Ga15TlGe8S8 (space group C2) by r2SCANh → net magnetic moment 0.0 μB per atom
Ca2RhZn6 (space group R-3m), (01-12) surface by r2SCAN → surface energy 0.9 J/m²
Cr2Hf2C3(101) slab (space group C2/m) by r2SCAN → surface energy 2.1 J/m²
SnGaIn3Sb2Te (space group Cm) by HSE06 → calculated band gap 0.4 eV
V2Ga4O9(0001) slab (space group P-3c1) by r2SCAN+U → adsorption energy of H on an anion 0.14 eV
RhAsSe (space group P213) by r2SCAN → density 8.02 g/cm³, energy above competing phases 10 meV/atom, cohesive energy 4.27 eV/atom [expt.: RhAsSe (pyrite-type derivative): density = 8.16 g/cm³ (298 K, X-ray density)]
Al4ZrC4 (space group P-3m1), B(i) by r2SCAN → binding energy of one added B atom 0.36 eV, volume that one added B atom takes up 1.1 Å³, change of the cell's net moment with one B atom added 0.00 μB
GaHf4P(211) slab (space group P4/mcc) by r2SCAN+rVV10 → work function 4.2 eV
NbBO4(101) slab (space group I41/amd) by r2SCAN+rVV10 (remark: about 0.7 eV more on a face of like energy) → semilocal electron affinity 4.18 eV, semilocal ionisation energy 7.33 eV
Hg3Zr5(103) slab (space group P4/mmm) by r2SCAN → surface energy 1.5 J/m²
BiSbS3 (space group Pnma) by a fit to the RPA's screening (on r2SCAN's bands) → inverse range of the screening 1.23 Å⁻¹
AlPt2Ba(001) slab (space group Pmmn) by r2SCAN → surface energy 0.6 J/m²